monoclinic barium copper tin sulfide (space group C2), holes
functional: HSE06 + SOC
Seebeck coefficient at 600 K (doping 1e+18 per cm³): 743 μV/K
Seebeck coefficient at 600 K (doping 1e+19 per cm³): 545 μV/K
Seebeck coefficient at 600 K (doping 1e+20 per cm³): 348 μV/K
Seebeck coefficient at 600 K (doping 1e+21 per cm³): 156 μV/K

orthorhombic Sr₅P₄ (space group Cmce), holes
functional: HSE06 + SOC
Seebeck coefficient at 600 K (doping 1e+18 per cm³): 604 μV/K
Seebeck coefficient at 600 K (doping 1e+19 per cm³): 406 μV/K
Seebeck coefficient at 600 K (doping 1e+20 per cm³): 209 μV/K
Seebeck coefficient at 600 K (doping 1e+21 per cm³): 43 μV/K

beta-lithium metagallate, holes
functional: HSE06 + SOC
Seebeck coefficient at 600 K (doping 1e+18 per cm³): 736 μV/K
Seebeck coefficient at 600 K (doping 1e+19 per cm³): 538 μV/K
Seebeck coefficient at 600 K (doping 1e+20 per cm³): 344 μV/K
Seebeck coefficient at 600 K (doping 1e+21 per cm³): 177 μV/K

monoclinic LiGaAs₂O₇ (space group C2), electrons
functional: HSE06 + SOC
Seebeck coefficient at 600 K (doping 1e+18 per cm³): -462 μV/K
Seebeck coefficient at 600 K (doping 1e+19 per cm³): -268 μV/K
Seebeck coefficient at 600 K (doping 1e+20 per cm³): -102 μV/K

monoclinic molybdic oxide (space group Pc), holes
functional: HSE06 + SOC
Seebeck coefficient at 600 K (doping 1e+18 per cm³): 828 μV/K
Seebeck coefficient at 600 K (doping 1e+19 per cm³): 630 μV/K
Seebeck coefficient at 600 K (doping 1e+20 per cm³): 432 μV/K
Seebeck coefficient at 600 K (doping 1e+21 per cm³): 240 μV/K

orthorhombic YCuO₃ (space group Pbcm), electrons
functional: r2SCAN + SOC
remark: The undoped crystal's own electrons and holes change the coefficient by 10 μV/K or more up to 10¹⁸ per cm³ at 900 K, and the second set's often at heavier doping and lower temperature too. Those values hang on the gap, and on giving electrons and holes the same relaxation time. r2SCAN usually makes a gap too narrow. HSE06 gives these bands a gap of 2.53 eV
Seebeck coefficient at 600 K (doping 1e+18 per cm³): -839 μV/K
Seebeck coefficient at 600 K (doping 1e+19 per cm³): -641 μV/K
Seebeck coefficient at 600 K (doping 1e+20 per cm³): -443 μV/K
Seebeck coefficient at 600 K (doping 1e+21 per cm³): -248 μV/K

tetragonal B₂CS (space group I4̄2d), holes
functional: r2SCAN + SOC
Seebeck coefficient at 600 K (doping 1e+18 per cm³): 569 μV/K
Seebeck coefficient at 600 K (doping 1e+19 per cm³): 372 μV/K
Seebeck coefficient at 600 K (doping 1e+20 per cm³): 189 μV/K
Seebeck coefficient at 600 K (doping 1e+21 per cm³): 72 μV/K

trigonal bismuth oxysulphide (space group P3̄m1), electrons
functional: r2SCAN + SOC
Seebeck coefficient at 600 K (doping 1e+18 per cm³): -632 μV/K
Seebeck coefficient at 600 K (doping 1e+19 per cm³): -438 μV/K
Seebeck coefficient at 600 K (doping 1e+20 per cm³): -268 μV/K
Seebeck coefficient at 600 K (doping 1e+21 per cm³): -127 μV/K

tetragonal In₂TeSe₂ (space group I4₁md), holes
functional: HSE06 + SOC
Seebeck coefficient at 600 K (doping 1e+18 per cm³): 574 μV/K
Seebeck coefficient at 600 K (doping 1e+19 per cm³): 379 μV/K
Seebeck coefficient at 600 K (doping 1e+20 per cm³): 204 μV/K
Seebeck coefficient at 600 K (doping 1e+21 per cm³): 90 μV/K

rhombohedral TlNdS₂ (space group R3̄m), electrons
functional: HSE06
Seebeck coefficient at 600 K (doping 1e+18 per cm³): -711 μV/K
Seebeck coefficient at 600 K (doping 1e+19 per cm³): -513 μV/K
Seebeck coefficient at 600 K (doping 1e+20 per cm³): -317 μV/K
Seebeck coefficient at 600 K (doping 1e+21 per cm³): -132 μV/K

cubic RhSbSe (space group P2₁3), electrons
functional: r2SCAN + SOC
remark: The undoped crystal's own electrons and holes change the coefficient by 10 μV/K or more up to 10¹⁸ per cm³ at 600 K and up to 10¹⁹ at 900 K, and the second set's often at heavier doping and lower temperature too. Those values, of which some even have their sign reversed, hang on the gap, and on giving electrons and holes the same relaxation time. r2SCAN usually makes a gap too narrow. HSE06 gives these bands a gap of 1.13 eV
Seebeck coefficient at 600 K (doping 1e+18 per cm³): -716 μV/K
Seebeck coefficient at 600 K (doping 1e+19 per cm³): -568 μV/K
Seebeck coefficient at 600 K (doping 1e+20 per cm³): -370 μV/K
Seebeck coefficient at 600 K (doping 1e+21 per cm³): -176 μV/K

WO3 (space group Pm-3m), holes
functional: r2SCAN + SOC
remark: The undoped crystal's own electrons and holes change the coefficient by 10 μV/K or more up to 10¹⁸ per cm³ at 600 K and up to 10²⁰ at 900 K, and the second set's often at heavier doping and lower temperature too. Those values, of which some even have their sign reversed, hang on the gap, and on giving electrons and holes the same relaxation time. r2SCAN usually makes a gap too narrow. HSE06 gives these bands a gap of 1.51 eV
Seebeck coefficient at 600 K (doping 1e+18 per cm³): 575 μV/K
Seebeck coefficient at 600 K (doping 1e+19 per cm³): 625 μV/K
Seebeck coefficient at 600 K (doping 1e+20 per cm³): 429 μV/K
Seebeck coefficient at 600 K (doping 1e+21 per cm³): 232 μV/K